DFT results

* bilayer-stepped 4H-SiC(0001̄), otherwise H-saturated, reaction BH3(g) → BH2* + H* (dissociative adsorption; BH2 goes to the C atom and H to the Si atom) at an atom of a step's edge and the lower terrace's nearest (bare Si and bare C), cell cross-section 2.62 nm² parallel to the surface: r²SCAN+rVV10 B–C distance for the bond formed in the reaction, in the product 1.54 Å, H–Si distance for the bond formed in the reaction, in the product 1.49 Å